5-fold site on the ScF3(100) surface, reaction Sc(Me2amd)2* + F* + H(Me2amd)(g) → Sc(Me2amd)3* + HF(g) (Me2amd = N,N'-dimethylacetamidinate) at a top Sc atom (originally bonded to 5 F), surface unit cell of 1.62 nm² by r2SCAN+rVV10 (remark: not checked against measurements; a state may be metastable; crowded by its periodic images; includes a rearrangement of the surface) => reaction energy for uptake of the ligand 0.75 eV
amorphous AlF3, reaction Al* + F* + Hacac(g) → Al(acac)* + HF(g) at a top Al atom (originally bonded to 5 F), 1.39 nm² cell by rev-vdW-DF2//r2SCAN+rVV10 (remark: not checked against measurements; one site of one small amorphous model) => reaction energy for uptake of the ligand -0.38 eV
amorphous-phase Al2O3, θ(F) = 7.2 nm⁻², reaction Al* + F* + Hacac(g) → Al(acac)* + HF(g) at a top Al atom (originally bonded to 2 O and 2 F), surface unit cell of 1.11 nm² by ωB97M-V//r2SCAN+rVV10 (remark: not checked against measurements; one patch of a glass that a learned potential made; the surface is metastable, as it has a lower form) => reaction energy for uptake of the ligand -0.84 eV
(110)-oriented rutile TiO2 with a bare surface, reaction Ti* + Htfac(g) → Ti(tfac)* + H* (on O) (tfac = trifluoroacetylacetonate) at a top Ti atom (originally bonded to 5 O), surface unit cell of 1.15 nm² by r2SCAN+rVV10 (remark: not checked against measurements; sensitive to the slab's thickness) => reaction energy for uptake of the ligand -2.20 eV
clean bixbyite In2O3(111), reaction In* + CH3COOH(g) → In(CH3COO)* + H* (on O) at a top In atom (originally bonded to 5 O), surface unit cell of 1.78 nm² by r2SCAN+rVV10 (remark: not checked against measurements; a state may be metastable) => reaction energy for uptake of the ligand -2.26 eV
beta-ZrF4 (-111), reaction Zr(CH3)* + F* + Al(CH3)3(g) → Zr(CH3)2* + AlF(CH3)2(g) at a top Zr atom (originally bonded to 6 F), surface unit cell of 1.80 nm² by HSE06-D3(BJ)//r2SCAN+rVV10 (remark: not checked against measurements) => reaction energy for uptake of the ligand 0.61 eV
HfF4(100), reaction Hf* + PEt3(g) → Hf(PEt3)* at a top Hf atom (originally bonded to 6 F), surface unit cell of 1.52 nm² by rev-vdW-DF2//r2SCAN+rVV10 (remark: not checked against measurements) => reaction energy for uptake of the ligand -1.72 eV
YF3(010), reaction Y(acac)* + F* + Hacac(g) → Y(acac)2* + HF(g) at a top Y atom (originally bonded to 8 F), surface unit cell of 1.66 nm² by RPBE//r2SCAN+rVV10 (remark: not checked against measurements; a state may be metastable) => reaction energy for uptake of the ligand 1.21 eV
LaF3(0001), reaction La* + F* + C2H6(g) → La(C2H5)* + HF(g) at a top La atom (originally bonded to 9 F), 1.33 nm² cell by rev-vdW-DF2//r2SCAN+rVV10 (remark: not checked against measurements) => reaction energy for uptake of the ligand 2.94 eV
fluorinated rutile SnO2(110), with 9.3 F per nm², reaction SnCl2* + F* + HCl(g) → SnCl3* + HF(g) at a top Sn atom (originally bonded to 5 O and 1 F), 1.29 nm² cell by RPBE//r2SCAN+rVV10 (remark: not checked against measurements; a state may be metastable; sensitive to the slab's thickness) => reaction energy for uptake of the ligand -0.72 eV
LiF(100), reaction Li* + F* + SiBr4(g) → LiBr* + SiFBr3(g) at a top Li atom (originally bonded to 5 F), surface unit cell of 1.18 nm² by HSE06-D3(BJ)//r2SCAN+rVV10 (remark: not checked against measurements) => reaction energy for uptake of the ligand -0.34 eV
NiCl2(10-14), reaction Ni* + PEt3(g) → Ni(PEt3)* at a top Ni atom (originally bonded to 5 Cl), surface unit cell of 1.44 nm² by r2SCAN+rVV10 (remark: not checked against measurements) => reaction energy for uptake of the ligand -1.84 eV
F-terminated β-Ga2O3(010) (11.6 F/nm²), reaction GaI2* + F* + HI(g) → GaI3* + HF(g) at a top Ga atom (originally bonded to 3 F and 2 O), surface unit cell of 1.37 nm² by RPBE//r2SCAN+rVV10 (remark: not checked against measurements; a state may be metastable; the surface is metastable, as it has a lower form) => reaction energy for uptake of the ligand -0.93 eV
amorphous HfO2 with an unpassivated surface, reaction Hf* + CH3COOH(g) → Hf(CH3COO)* + H* (on O) at a top Hf atom (originally bonded to 5 O), surface unit cell of 1.19 nm² by r2SCAN+rVV10 (remark: not checked against measurements; one patch of a glass that a learned potential made) => reaction energy for uptake of the ligand -2.93 eV
GaF3(01-12) with a single GaF3 unit added, reaction Ga(acac)* + F* + Hacac(g) → Ga(acac)2* + HF(g) at the added Ga atom (originally bonded to 6 F), surface unit cell of 2.01 nm² by RPBE//r2SCAN+rVV10 (remark: not checked against measurements; a state may be metastable) => reaction energy for uptake of the ligand -0.63 eV
HfF4(100), reaction Hf(NMe2)3* + F* + Ga(NMe2)3(g) → Hf(NMe2)4* + GaF(NMe2)2(g) at a top Hf atom (originally bonded to 6 F), surface unit cell of 1.52 nm² by rev-vdW-DF2//r2SCAN+rVV10 (remark: not checked against measurements; a state may be metastable) => reaction energy for uptake of the ligand -0.08 eV
CoCl2(10-14), reaction Co(py)* + pyridine(g) → Co(py)2* (py = pyridine) at a top Co atom (originally bonded to 5 Cl), surface unit cell of 1.49 nm² by r2SCAN+rVV10 (remark: not checked against measurements) => reaction energy for uptake of the ligand -0.47 eV
amorphous-phase HfOF2, reaction HfCl3* + F* + SiCl4(g) → HfCl4* + SiFCl3(g) at a top Hf atom (originally bonded to 6 F), surface unit cell of 1.39 nm² by RPBE//r2SCAN+rVV10 (remark: not checked against measurements; a state may be metastable; one site of one small amorphous model) => reaction energy for uptake of the ligand 0.18 eV
amorphous SiO2 (1.4 free OH per nm²), reaction Si* + CH3SH(g) → Si(SCH3)* + H* (on O) at a top Si atom (originally bonded to 4 O), surface unit cell of 1.45 nm² by rev-vdW-DF2//r2SCAN+rVV10 (remark: not checked against measurements; one patch of a glass that a learned potential made; the site is in a strained three-membered ring; the surface is metastable, as it has a lower form) => reaction energy for uptake of the ligand -0.99 eV
fluorinated hexagonal wurtzite (P6_3mc) ZnO(10-10) with 11.9 F/nm², reaction Zn* + N2H4(g) → Zn(N2H4)* at a top Zn atom (originally bonded to 4 F and 1 O), surface unit cell of 1.34 nm² by rev-vdW-DF2//r2SCAN+rVV10 (remark: not checked against measurements; the surface is metastable, as it has a lower form) => reaction energy for uptake of the ligand -1.31 eV
ZnF2(110), reaction Zn* + F* + Sn(acac)2(g) → Zn(acac)* + SnF(acac)(g) at a top Zn atom (originally bonded to 5 F), surface unit cell of 1.65 nm² by rev-vdW-DF2//r2SCAN+rVV10 (remark: not checked against measurements) => reaction energy for uptake of the ligand -0.51 eV
MgCl2(10-14), reaction Mg* + Cl* + HNMe2(g) → Mg(NMe2)* + HCl(g) at a top Mg atom (originally bonded to 5 Cl), surface unit cell of 1.56 nm² by r2SCAN+rVV10 (remark: not checked against measurements) => reaction energy for uptake of the ligand 1.15 eV
InF3(01-12), reaction InBr* + F* + HBr(g) → InBr2* + HF(g) at a top In atom (originally bonded to 6 F), surface unit cell of 1.17 nm² by r2SCAN+rVV10 (remark: not checked against measurements; a state may be metastable) => reaction energy for uptake of the ligand -0.06 eV
amorphous-phase AlOF, reaction AlBr2* + F* + SiBr4(g) → AlBr3* + SiFBr3(g) at a top Al atom (originally bonded to 4 F and 2 O), rebuilt surface, 1.39 nm² simulation cell by r2SCAN+rVV10 (remark: not checked against measurements; a state may be metastable; one site of one small amorphous model) => reaction energy for uptake of the ligand 0.46 eV